DFT results

Compound, System, Method, Remark, Result
dissociation of adsorbed N2O into adsorbed NO and N on Ru(0001) with 1.3 preadsorbed ethylbenzene molecules per nm², "1.59 nm² cell, PhEt: ethylbenzene", optB88-vdW//rev-vdW-DF2, the same calculation in rev-vdW-DF2 missed its lab check on clean surfaces' barriers, activation barrier relative to the adsorbed reactant 0.12 eV; activation barrier for the back reaction starting from separately adsorbed products 2.15 eV; energy of the activated complex relative to the reactant in the gas phase -1.33 eV
the reaction Ru(cyclo[CH2CHCHCHCHCH])* → Ru* + cyclo[CH2CHCHCHCHCH]* on Al-terminated RuAl(100), -, rev-vdW-DF2, this method missed its lab check; DFT didn't follow the whole path, activation barrier relative to the adsorbed reactant 2.27 eV